First-principles data

Within r2SCAN+rVV10, SrAuBi₃ [Pmn2₁] is found to have a field gradient Vzz (Sr) of 3.49 ×10²¹ V/m², a field gradient's asymmetry (Sr) of 0.33, a quadrupole coupling size (Sr) of 25.7 MHz and a highest NQR line (Sr) of 4.25 MHz.
Within r²SCAN, CaMg₆Zr [P-6m2] is found to have a field gradient Vzz (Ca) of 0.32 ×10²¹ V/m², a field gradient's asymmetry (Ca) of 0.00, a quadrupole coupling size (Ca) of 0.313 MHz, a highest NQR line (Ca) of 0.067 MHz, a field gradient Vzz (Zr) of 6.12 ×10²¹ V/m² and a field gradient's asymmetry (Zr) of 0.00.